DFT results

formula & symmetry & case & functional & remark & result \\
\hline
InAl7N8 & Cm, #8 & Ce_In defect, an ordered alloy & DD-RSH-CAM & not checked against measurements & 300 K emission peak width (FWHM) for capture of a VBM hole by the 0 charge state 0.65 eV \\
perovskite SrTiO3 with 4 Sr replaced by Ba in a supercell of 8 formula units & - & one quasi-random cell, (110) film clamped to the lattice of SrRuO3, space group Ama2, pseudocubic axes a ≤ b, single domain at 0 K and fixed strain & r²SCAN+rVV10 with PBEsol's Born charges and ε∞ & this method missed its lab check; functionals disagree over twofold along one direction; functionals give different space groups; for one orientation of the dopants; the cell is polar, so this may be a frozen ferroelectric's response; omits the quantum motion that keeps real SrTiO3 non-polar & lowest eigenvalue of ε(0) 67.9; intermediate principal component of the diagonalized static dielectric tensor 96.8; static relative permittivity εr (maximum principal value) 540 \\
amorphous mixed oxide of indium, gallium and zinc in the atomic proportions 2:1:3 & - & O atom (bonded to 1 In and 2 Ga; 3.89 Å from the defect) at an O vacancy holding one H (charge -1; as H on metal; the missing O was bonded to 3 In and 1 Zn; nearest metals In at 2.0 Å, In at 2.1 Å, Zn at 2.4 Å, Zn at 3.2 Å and Zn at 3.2 Å) & LAK on r²SCAN geometries & such values missed their lab check; a learned potential made the glass; it may ionize in a larger cell; metals trap two of the electrons, and in HSE06 such forms are almost never as stable as charge +1; includes a lasting rearrangement of the glass & C_Q(¹⁷O) 4.94 MHz \\
amorphous In-Zn oxide (In:Zn = 1:2) & - & O atom (bonded to 1 In and 3 Zn; 2.85 Å from the defect) at an O vacancy holding two H (charge 0; as two H on metals; the missing O was bonded to 1 In and 3 Zn; nearest metals Zn at 1.8 Å, In at 1.8 Å, Zn at 2.2 Å, Zn at 2.7 Å and In at 3.2 Å) & DFT (r2SCAN) & not checked against measurements; a learned potential made the glass; with the core hole its sign may differ & initial-state O 1s binding energy relative to the average for oxygen in the defect-free film -0.22 eV; defect-induced initial-state shift in the O 1s binding energy of the same atom -0.13 eV \\
BP & F-43m, #216 & (112) APB, cell with two inequivalent boundaries, repeated every 30 Å & DFT (r2SCAN) & not checked against measurements; an upper limit for either boundary, as the two edges lie on different ones & computed narrowing of the energy gap Eg 0.566 eV \\
α-cristobalite SiO2(101) surface with 4.9 single silanol groups per nm² & - & those unreacted O-H bonds that were held in place (6 per cell) around the step O-Hf(C5H5)(NMe2)(OH)* + H2O → O-Hf(C5H5)(OH)2* + HNMe2 (earlier: HfCp(NMe2)3 binds at O-H and loses NMe2 as HNMe2, then H2O replaces the grafted group's NMe2 with OH, releasing HNMe2), 1.6 nm² cell & finite-field PBEsol & not checked against measurements; the product may have lower forms; each bond is taken as a local mode & total IR intensity of their stretching modes after the reaction step (electric field normal to the surface) 226 km/mol \\
ZrO2:(Al,V) in the polar Pca2₁ phase, on 3.12% and 3.12% of cation sites respectively & - & stress-free, one quasi-random Zr30AlVO64 cell, uniform polarization reversal with the polar and spacer layers swapping roles & r²SCAN+rVV10 & not checked against measurements & polarization switching barrier 18.9 meV per formula unit; reaction energy of polarization switching, E_final − E_initial, without dopant rearrangement -2.9 meV per formula unit; half of the polarisation reversal 2P_s along the c-axis 45.3 μC/cm2 \\
BCl3 adsorbed on AlN(10-10), with one NH2 on each top Al and one H on each top N & - & coverage 1.08 per nm², intact & rev-vdW-DF2//r²SCAN+rVV10 & not checked against measurements & ΔE_ads (negative means binding) -1.57 eV \\
the aqueous oxidation of the Si-As bond of SiF3-AsH2 (a cluster model of arsenic-doped silicon) by H2O2 & - & 3 further explicit waters, etchant at 1 mol/L, multistep oxidation & ωB97M-V/SMD//B3LYP-D4 & this method missed its lab check & largest free energy barrier at 25 °C measured from the reactants or any preceding minimum 72.9 kJ/mol; log10 of the per-bond transition state theory rate in s⁻¹ at 25 °C in 1 M etchant 0.0; log10 k_Eyring (second order, per bond, k in L mol⁻¹ s⁻¹, dilute limit, 25 °C) 0.0 \\
amorphous Ga-Zn oxide (Ga:Zn = 2:1) & - & Ga atom (bonded to 4 O at 1.80 to 1.92 Å), defect-free, quenched sample 6 & r²SCAN with semicore states & such values missed their lab check; a learned potential made the glass & ⁷¹Ga quadrupole coupling constant (C_Q) -25.3 MHz \\
rhombohedral BaTiO3 & R3m & In on Ti's site, with the pure elements as reservoirs & hybrid DFT (HSE06) & a hybrid suits this metal reservoir poorly; not checked against measurements & defect formation energy at mid-gap 5.62 eV; ground-state defect charge for EF − EV = Eg/2 -1 e; E_f(q = +1, EF = E_VBM) 6.42 eV; E_f(q = -1, EF = E_VBM) 7.69 eV \\
RhH(PF3)4* → RhH(PF3)3* + PF3* on NH-precovered Rh(111) (5.7 NH/nm²) & - & 1.57 nm² cell & r²SCAN+rVV10//rev-vdW-DF2 & the same calculation in rev-vdW-DF2 missed its lab check on clean surfaces' barriers; an adsorbed state may be short-lived; the slab's lower magnetic state isn't used & energy barrier for the surface reaction from the adsorbed initial state 0.16 eV \\
aqueous reaction between the NH2O⁻ anion and Si(SiH3)2F-H (a cluster analogue of silicon) that breaks the Si–H bond & - & 3 further explicit waters, etchant at 1 mol/L, associative path & PBE0-D3(BJ)/SMD//B3LYP-D4 & this method missed its lab check; the change with temperature is unreliable & log10 of the per-bond transition state theory rate in s⁻¹ at 80 °C in 1 M etchant 2.8 \\
W substituting for Cu at the Σ5 (310)[001] symmetric tilt grain boundary in θ-CuAl2 & - & 2.2 solute atoms per nm² & PBEsol + Landauer transport & the same calculation in r2SCAN missed its lab check on pure metals' clean boundaries; may include another fault beside the boundary; the solute changed the boundary's structure; may not be converged & excess specific resistance relative to the clean boundary 0.689 fΩ m²; areal resistance 1.14 fΩ m²; mean probability of electron backscattering at the interface 52.1 %; Landauer conductance divided by cross-sectional area 0.4581 ×10¹⁵ S/m² \\
near-interface Ga_Hf in an a-HfO2/a-In3GaZn2O8 stack & - & 0.1 Å into the amorphous In3GaZn2O8 from interface 1, at a site bonded to 6 O & TASK & one site in one model; a metastable level in HSE06; the glass itself may hold the carrier; the same calculation in HSE06 missed its lab check & (0/-1) charge transition level above the VBM of amorphous In3GaZn2O8 0.00 eV \\
RuO2 & P42/mnm & He trapped at a vacancy of O & PBEsol on rescaled r²SCAN geometries & not checked against measurements; run without spin, though r2SCAN would give the crystal moments; it has a very soft mode at the vacancy, so its vibrations are rough & base-10 logarithm of the number of vacancies per host atom needed to bind half of the helium atoms at 100 °C -16.8; base-10 logarithm of the number of vacancies per host atom needed to bind half of the helium atoms at 400 °C -9.7; base-10 logarithm of the number of vacancies per host atom needed to bind half of the helium atoms at 800 °C -6.5 \\